Computed values

| Formula | Symmetry | Case | Method | Density of states within about 0.4 eV of the Fermi level [states/eV per atom] |
|---|---|---|---|---|
| Al₃NiPtRh | C2 | - | PBEsol | 0.448 |
| tantalum disulfide | - | nanosheet | PBE | 0.426 |
| Mo₃Nb₃N₄ | P4mm | C_{N} center (site 1 of 4), 12.5% C doping | PBE | 0.396 |
| Al₁₂W | Im3̄ | neutral W_{Al} center, 26 atoms per supercell | PBE | 0.387 |